Simulation summary

compound	case	functional	remark	piezoelectrically stiffened longitudinal sound velocity along the c axis [km/s]
Zr-doped wurtzite GaN with Zr on 18.8% of cation sites and charge-compensating vacancies on 6.25% of cation sites	stress-free, Ga36Zr9N48 SQS supercell, one configuration	r²SCAN+rVV10	not checked against measurements	7.07
w-AlN:La with La at 8.33% of cation sites, filling adjacent (0001) cation layers successively	Al44La4N48 periodic cell, no epitaxial constraint, relaxed lattice	PBEsol	-	9.35
wurtzite Al0.75Sc0.25N with Si on 6.25% of the cation sites and compensating vacancies on 2.08% of the cation sites	stress-free, one quasi-random Al32Sc12Si3N48 cell	r2SCAN	-	9.26
wurtzite Al0.75Sc0.25N with Mg on 4.17% of the cation sites and O on 4.17% of the anion sites	stress-free, Al34Sc12Mg2N46O2 SQS supercell, one configuration	PBEsol	-	8.90
w-AlN:In with In at 16.7% of cation sites	(0001) film, equibiaxial strain -1%, one SQS realization, cell contents Al40In8N48	PBEsol	not checked against measurements	9.51
w-Ga0.75Sc0.25N:Al with Al at 8.33% of cation sites	stress-free, Ga32Sc12Al4N48 SQS supercell, one configuration	r2SCAN	not checked against measurements	7.50
w-Al0.67Sc0.33N:Gd with Gd at 2.08% of cation sites	stress-free, Al31Sc16GdN48 SQS supercell, one configuration	LDA	-	8.31
wurtzite-structure GaN containing 16.7 at.% magnesium and 16.7 at.% zirconium relative to total cations	(0001) film, equibiaxial strain 0%, one SQS realization, cell contents Ga32Mg8Zr8N48	PBEsol	not checked against measurements	6.86
w-Al0.75Sc0.25N:Y with Y at 8.33% of cation sites	(0001) film, equibiaxial strain +3%, one SQS realization, cell contents Al32Sc12Y4N48	r²SCAN+rVV10	not checked against measurements	8.31
w-AlN:Lu with Lu at 16.7% of cation sites	(0001) film, equibiaxial strain +3%, one SQS realization, cell contents Al40Lu8N48	PBEsol	not checked against measurements	7.55
wurtzite-structure AlN containing 8.33 at.% calcium and 8.33 at.% titanium relative to total cations	(0001) film, equibiaxial strain +2%, one SQS realization, cell contents Al40Ca4Ti4N48	r²SCAN+rVV10	not checked against measurements	9.51
w-Ga0.75Sc0.25N:La with La at 8.33% of cation sites	stress-free, Ga32Sc12La4N48 SQS supercell, one configuration	r²SCAN+rVV10	not checked against measurements	6.78
wurtzite-structure GaN containing 12.5 at.% beryllium and 12.5 at.% silicon relative to total cations	stress-free, Ga36Be6Si6N48 SQS supercell, one configuration	r2SCAN	not checked against measurements	8.43
wurtzite Al0.75Sc0.25N with Zr on 6.25% of the cation sites and compensating vacancies on 2.08% of the cation sites	stress-free, one quasi-random Al32Sc12Zr3N48 cell	r2SCAN	-	8.77
wurtzite GaN with Ca on 8.33% of the cation sites and Ta on 4.17% of the cation sites	stress-free, one quasi-random Ga42Ca4Ta2N48 cell	r²SCAN+rVV10	not checked against measurements	7.33
wurtzite-structure GaN containing 12.5 at.% zinc and 12.5 at.% titanium relative to total cations	stress-free, Ga36Zn6Ti6N48 SQS supercell, one configuration	HSE06	not checked against measurements	7.65
wurtzite AlN with Zn on 4.17% of the cation sites and Zr on 4.17% of the cation sites	stress-free, one quasi-random Al44Zn2Zr2N48 cell	r2SCAN	-	10.37
w-Al0.67Sc0.33N:Y with Y at 12.5% of cation sites	stress-free, Al26Sc16Y6N48 SQS supercell, one configuration	r2SCAN	-	8.06
wurtzite Zn0.67Mg0.33O with Sc on 4.17% of the cation sites and compensating vacancies on 2.08% of the cation sites	stress-free, one quasi-random Zn29Mg16Sc2O48 cell	LDA	not checked against measurements	6.54
w-AlN:La with La at 16.7% of cation sites	(0001) film, equibiaxial strain -1%, one SQS realization, cell contents Al40La8N48	LDA	not checked against measurements	8.69
wurtzite-structure AlN containing 8.33 at.% zinc and 8.33 at.% hafnium relative to total cations	(0001) film, equibiaxial strain -1%, one SQS realization, cell contents Al40Zn4Hf4N48	r2SCAN	not checked against measurements	9.20
wurtzite-structure AlN containing 16.7 at.% magnesium and 16.7 at.% silicon relative to total cations	(0001) film, equibiaxial strain +3%, one SQS realization, cell contents Al32Mg8Si8N48	LDA	not checked against measurements	9.81
wurtzite-structure AlN containing 8.33 at.% zinc and 8.33 at.% titanium relative to total cations	(0001) film, equibiaxial strain -3%, one SQS realization, cell contents Al40Zn4Ti4N48	r²SCAN+rVV10	not checked against measurements	10.72
w-BeO:Zn with Zn at 41.7% of cation sites	stress-free, Be28Zn20O48 SQS supercell, one configuration	LDA	not checked against measurements	8.66
w-GaN:B with B at 8.33% of cation sites	(0001) film, equibiaxial strain 0%, one SQS realization, cell contents Ga44B4N48	r2SCAN	not checked against measurements	8.27
wurtzite-structure AlN containing 12.5 at.% strontium and 12.5 at.% tin relative to total cations	stress-free, Al36Sr6Sn6N48 SQS supercell, one configuration	r²SCAN+rVV10	-	8.54
wurtzite-structure GaN containing 25 at.% magnesium and 25 at.% germanium relative to total cations	stress-free, Ga24Mg12Ge12N48 SQS supercell, one configuration	r²SCAN+rVV10	not checked against measurements	8.05
w-GaN:La with La at 8.33% of cation sites	(0001) film, equibiaxial strain +1%, one SQS realization, cell contents Ga44La4N48	PBEsol	not checked against measurements	7.17
wurtzite-structure AlN containing 16.7 at.% magnesium and 16.7 at.% zirconium relative to total cations	(0001) film, equibiaxial strain -3%, one SQS realization, cell contents Al32Mg8Zr8N48	r²SCAN+rVV10	not checked against measurements	9.33
w-AlN:Ga with Ga at 8.33% of cation sites	stress-free, Al44Ga4N48 SQS supercell, one configuration	HSE06	-	10.79
wurtzite-structure AlN containing 8.33 at.% magnesium and 8.33 at.% hafnium relative to total cations	(0001) film, equibiaxial strain +3%, one SQS realization, cell contents Al40Mg4Hf4N48	r²SCAN+rVV10	not checked against measurements	8.52
wurtzite-structure AlN containing 8.33 at.% calcium and 8.33 at.% zirconium relative to total cations	(0001) film, equibiaxial strain -2%, one SQS realization, cell contents Al40Ca4Zr4N48	r2SCAN	not checked against measurements	9.90